Na$_2$PdH$_6$ in No. 225, under uniaxial strain of +2% in the [001] direction / MS0 / energy relative to the unstrained cell: 0.574 meV/atom / uniaxial stress, positive in tension: 0.758 GPa
SrPdSiGe$_2$ in No. 42 / DFT (r2SCAN) / density of states within about 0.4 eV of the Fermi level: 0.329 states/eV per atom
MgSc$_2$Ta in No. 65 / hybrid DFT (HSE06) / formation energy: 0.04 eV per atom
CuGeAsSe in No. 160 / rVV10 / calculated band gap: 0.00 eV
methane in No. 15, at p = 8 GPa / r2SCAN+rVV10 (remark: without LO-TO splitting) / highest zone-center phonon frequency: 3248 cm⁻¹
RbLaSe$_2$ in No. 164 / DFT (r2SCAN) / hole mass (harmonic mean over directions): 0.700 m_e
PdNiF$_6$ in No. 148 / DFT-PBEsol / largest spin moment on one atom: 1.547 μB
TiNbGa$_2$As$_2$ in No. 99, constrained to the TiNbSi$_2$As$_2$ lattice / SevenNet-0 (machine-learned potential) (remark: without LO-TO splitting) / highest zone-center phonon frequency: 279 cm⁻¹
InCuSe$_2$ in No. 166, constrained to the YCuSe$_2$ lattice / hybrid DFT (HSE06) / calculated band gap: 0.71 eV [experiment: unstrained InCuSe2 (chalcopyrite, I-42d): band gap = 1.0 eV (298 K)]
ZnIn2SiN4 in I-42m, on the lattice of ZnIn2GeN4 / MACE-MPA-0+D3(BJ) (machine-learned potential) / lowest optical phonon at the zone centre (negative if imaginary): 129.5 cm⁻¹
Ba2CuO2F in R-3m / DFT-PBEsol / volume: 21.0 Å³ per atom
Al$_2$ScZn in No. 216 / DFT-PBEsol (remark: doubtful) / mean Fermi velocity: 6.026 10⁵ m/s